An O atom (bonded to 1 In, 1 Ga and 1 Zn; 3.54 Å from the defect) at an O vacancy holding one H (charge +1; as H on metal; the missing O was bonded to 2 In and 1 Ga; nearest metals Ga at 1.8 Å, In at 2.2 Å, In at 3.0 Å, Ga at 3.7 Å and Ga at 3.7 Å) in InGaZnO4 with an amorphous structure was studied in DFT (r2SCAN) (remark: such values missed their lab check; a learned potential made the glass), where its quadrupole coupling C_Q of ¹⁷O equals 5.74 MHz and its field-gradient asymmetry η equals 0.73.